{"formula": "monoclinic hafnium dioxide", "case": "substitutional Pd impurity at the Hf site (Pd_Hf), net magnetization 0 μB (q = 0), 1 μB (q = -1)", "xc": "HISS", "ΔQ (0/-1) [amu^½ Å]": 2.23, "max. atomic displacement, 0/-1 [Å]": 0.24}